{"compound": "CaKAs", "space_group": "P4/nmm", "system": "neutral K self-interstitial (K_i), 24 atoms per supercell, pure elements as reference", "method": "AM05", "remark": "doubtful: it includes the strain energy of another functional's geometry", "formation energy [eV]": 1.14}
{"compound": "W2S3Te", "space_group": "C2/m", "system": "sheet, 2 layers", "method": "HSE06+D3(BJ)", "electron effective mass [electron masses]": 0.41}
{"compound": "Cr2MnTeO8", "space_group": "Cmmm", "method": "PBEsol", "remark": "not the ground state", "density of states within about 0.4 eV of the Fermi level [states/eV per atom]": 0.342, "spin polarisation near the Fermi level [%]": 54.63, "largest spin moment on one atom [μB]": 2.183}
{"compound": "Zr3W3Al2C4", "space_group": "P3m1", "system": "neutral Al vacancy (next to 6 Al, 3 W and 3 Zr), 48-atom cell, from the pure elements", "method": "PBEsol", "formation energy [eV]": 3.31}